At the DFT (r2SCAN) level, As2BaNi6 in P4/mmm, No. 123 shows an unscreened Drude plasma frequency ħω_p of 3.11 eV, a lowest principal unscreened plasma frequency of 2.31 eV, a lowest bulk plasmon energy of 12.75 eV, a −Re(ε)/Im(ε) at a wavelength of 633 nm of 0.47, a total solar absorptance of an opaque surface of 41 % and a light transmittance τ_v of a 10 nm layer of 35 %.
At the DFT (r2SCAN) level, CaF5Rh in C2/c, No. 15 shows an electron band mass of 1.90 m0.
According to DFT (r2SCAN), Fe2PdTa in P4/mmm, No. 123 has an imaginary part of the interband dielectric function at 0.5 eV of 34, an imaginary part of the interband dielectric function at 0.75 eV of 34, an imaginary part of the interband dielectric function at 1 eV of 25, an imaginary part of the interband dielectric function at 1.25 eV of 22, an imaginary part of the interband dielectric function at 1.5 eV of 21 and an imaginary part of the interband dielectric function at 2 eV of 35.
At the r2SCAN+rVV10 level, CsI6ScTl2 in R3, No. 146 shows an energy above the convex hull of 80 meV atom⁻¹, an energy of cohesion of 3.01 eV/atom, a theoretical density of 4.83 g cm⁻³ and a formation energy with SOC of -1.123 eV/atom.
At the DFT (r2SCAN) level, BaCu3S3 in R-3 shows a Ba 5p electron count per atom (filled states) of 6.0, an occupied Ba 5p band center relative to the Fermi level of -13.18 eV, a Cu 3d electron count per atom (filled states) of 9.7, an occupied Cu 3d band center relative to the Fermi level of -2.18 eV, a S 3p electron count per atom (filled states) of 5.1 and an occupied S 3p band center relative to the Fermi level of -3.59 eV.
According to r2SCAN+rVV10, C34H28Cl4Cu2N2O8 in P-1, No. 2 has an electric field gradient V_zz at N of -8.87 ×10²¹ V/m², an EFG asymmetry (N) of 0.44, a N quadrupolar coupling constant C_Q (absolute value) of 4.38 MHz, a highest-frequency N NQR line of 3.77 MHz, an electric field gradient V_zz at Cu of -17.7 ×10²¹ V/m² and an EFG asymmetry (Cu) of 0.04.
Experiment gives HgI2 (phase not stated) an electron mass of 0.36 m_e (in the basal plane, polaron mass, at 5 K or lower, cyclotron resonance) and an electron mass of 0.39 m_e (along c, polaron mass, at 5 K or lower, cyclotron resonance). At the r2SCAN+rVV10 level, coccinite (HgI2) shows a m_n* parallel to the (001) plane of 0.21 m0 and an electron effective mass along c of 0.26 m0.
At the r2SCAN+rVV10 level, I3La4Pt2 in P-3m1, No. 164 shows a density of states at the Fermi level of 0.73 per eV per atom.